Calculated properties

We ran r2SCAN+rVV10 on Ca1 Mn1 Sn1 in P4/nmm and found that its calculated band gap is 0.27 eV. When Br4 Hf2 N2 Pt1 in C2/m is calculated with r2SCAN+D4, the calculated band gap is 1.40 eV. We ran an independent-particle absorption spectrum (r2SCAN+rVV10, shifted to HSE06's gap) on 3R-CuScO2 (gap: HSE06, wavelength: 589, thickness: 500) and found that its calculated height of the onset of absorption above the band gap is 0.05 eV, its spread of the onset of absorption between polarisations is 0.00 eV, its absorption coefficient at 589 nm is 0.00 per μm, its limiting solar efficiency of a film 500 nm thick is 0.7 %, its refractive index at 589 nm is 2.31 and its birefringence at 589 nm is 0.208. When Te6 Tl1 Y2 in I4/mmm is calculated with r2SCAN, from the optical spectrum, the plasma energy of the free electrons is 5.71 eV.